Calculated properties

According to r2SCAN+D3(BJ), boron monosulfide [Fmm2] has a mean atomic volume of 13.7 Å³ per atom.

According to DFT (r2SCAN), HgSb$_2$Se$_2$Cl$_2$ [C2/m] (biaxial ε$_∥$ = +2.4%, (001) plane) has a strain energy of 3.839 meV per atom and a half-trace of the in-plane stress tensor (compression negative) of 0.833 GPa.

At the hybrid DFT (HSE06) level, MgSrPO$_4$F [C2/c] shows a mean atomic volume of 12.3 Å³ per atom.

At the hybrid DFT (HSE06) level, In5As4Sb [I-4] shows a mean atomic volume of 29.7 Å³ per atom.

At the r2SCAN+D3(BJ) level, Mg$_4$AsPN$_6$ [Cm] shows a conduction-band effective mass of 0.35 m0.

At the rMS-RPBEl level, Cs4H4TeSSe2 [Cm] (remark: doubtful: it relaxed to a cell whose proportions differ from the given one's by over 8%) shows a conduction-band effective mass of 0.48 m0.

At the DFT (r2SCAN) level, PtCuAl6 [P4/mmm] shows a mean atomic volume of 14.7 Å³ per atom.

At the AM05 level, Mg$_2$CaLa$_3$ [P4/mmm] shows a mean atomic volume of 32.9 Å³ per atom.

According to DFT (r2SCAN), Pd$_2$SrBaSi$_2$Ge$_4$ [Amm2] has a D$_{calc}$ of 6.357 g/cm^3, a mean nearest-neighbor separation of 2.669 Å, a lattice constant a of 6.362 Å, a cell parameter along the b axis of 6.370 Å, a c lattice constant of 10.11 Å and an average distance from Ba to its 18 nearest neighbors of 3.453 Å.

At the DFT (LDA) level, Zn3Al [Pm-3m] shows a DOS within ~0.4 eV of E$_F$ of 0.284 states/eV per atom.

According to DFT (r2SCAN), NaBrF$_2$ [P6$_3$/mmc] (-1.5% strain applied along the [0001] axis) has a lattice constant a of 3.788 Å, a c lattice constant of 11.61 Å, a D$_{calc}$ of 3.244 g/cm^3, a mean nearest-neighbor separation of 2.083 Å, a shortest bond length from Br to its first coordination sphere of 1.987 Å and a first-shell Br bond distance (max.) of 1.987 Å.

At the DFT-PBEsol level, ordered TaW$_{0.5}$Mo$_{0.5}$ [Fm$\bar{3}$m] shows a calculated energy band gap of 0.00 eV.

At the DFT (r2SCAN) level, zinc silicon phosphide [Pna2$_1$] shows a ΔE$_f$ of -0.40 eV/atom. In experiments on ZnSiP2 (I-42d), the formation enthalpy is -123.9 kJ/mol.

According to DFT (r2SCAN), CdLi$_2$SiSeSTe$_2$ [Cm] (remark: doubtful) has a harmonic mean of the directional hole effective masses of 0.676 m0.

At the DFT (r2SCAN) level, CsRb3Se2 [P-4m2] shows a harmonic mean of the directional hole effective masses of 2.291 m0.

According to rVV10, PdFe$_3$O [Pm$\bar{3}$m] has a mean atomic volume of 12.0 Å³ per atom.

According to DFT (r2SCAN), AuAgRh$_2$Hf$_8$ [I4/mmm] (biaxial ε$_∥$ = -3%, (110) plane) has a DOS within ~0.4 eV of E$_F$ of 0.556 states/eV per atom, a strain energy of 24.59 meV per atom and a half-trace of the in-plane stress tensor (compression negative) of -6.768 GPa.

According to DFT (r2SCAN), Rb$_2$SeCl$_4$Br$_2$ [I4/mmm] has a lattice constant a of 7.294 Å, a c lattice constant of 10.21 Å, a D$_{calc}$ of 3.371 g/cm^3, a mean nearest-neighbor separation of 2.726 Å and an avg. NN distance (Br) of 2.581 Å.

According to r2SCAN+rVV10, Cr$_3$N$_2$ [R$\bar{3}$m] has a ΔE$_f$ of -0.46 eV/atom.

According to DFT-PBEsol, CaLi$_2$SiSe$_4$ [I$\bar{4}$] has a conduction-band effective mass of 0.68 m0.

At the DFT (r2SCAN) level, Sn$_2$Ge$_3$SiN$_8$ [R3m] (-0.75% strain applied along the [0001] axis) shows a lattice constant a of 5.954 Å, a c lattice constant of 14.63 Å, a D$_{calc}$ of 6.606 g/cm^3, a mean nearest-neighbor separation of 1.931 Å, a shortest bond length from Sn to its first coordination sphere of 2.006 Å and a first-shell Sn bond distance (max.) of 2.137 Å.

At the TPSS level, SnIn$_2$GeTe$_6$ [P31m] (remark: doubtful: it includes the strain energy of another functional's geometry) shows a mixing energy relative to InGeTe$_3$ and InSnTe$_3$ in the P$\bar{3}$1m structure of 2.962 meV per atom.

At the hybrid DFT (HSE06) level, Pd$_2$ZrSr [P4/mmm] (biaxially strained by -1.5% in the (001) plane, cell otherwise fixed) shows a DOS within ~0.2 eV of E$_F$ of 0.527 states/eV per atom, a strain energy of 6.084 meV per atom and a half-trace of the in-plane stress tensor (compression negative) of -3.006 GPa.

At the PET-MAD-S 1.6 (machine-learned potential) level, Zn$_3$BeTeS$_3$ [R3m] shows a ΔE$_f$ of -0.88 eV/atom.

According to DFT (r2SCAN), Sn$_7$Ge$_3$PbSi [P3m1] (external pressure of 1.5 GPa) has a relative volume change of -2.854 %.

At the DFT-PBEsol level, In$_4$Si$_3$GeO$_{14}$ [P1] (remark: doubtful: the cell isn't fully relaxed) shows a mean atomic volume of 12.2 Å³ per atom.

At the DFT (LDA) level, SnLaN [P4/nmm] shows a mean atomic volume of 23.6 Å³ per atom.

According to DFT-PBEsol, SnHf$_2$N [R3m] has a Θ$_D$ (elastic) of 343.6 K.

At the DFT (r2SCAN) level, NiBa$_3$O$_4$ [I4/mmm] (in the unit cell of Ba$_3$PtO$_4$) shows a mean nearest-neighbor separation of 2.256 Å and a Ni-site bond length averaged over the 4 nearest neighbours of 1.933 Å.

According to hybrid DFT (HSE06), Sn$_2$Zn [C2/m] (remark: doubtful: it includes the strain energy of another functional's geometry) has a ΔE$_f$ of 0.18 eV/atom.

According to DFT (r2SCAN), Ga2Al5As2Sb5 [R3m] (+2.4% uniaxial strain along [0001], other dimensions held) has a strain energy of 5.804 meV per atom and a uniaxial tensile stress (negative in compression) of 2.783 GPa.

At the revTPSS level, ordered BaGa$_{0.5}$Al$_{3.5}$ [P$\bar{4}$m2] shows a ΔE$_f$ of -0.26 eV/atom.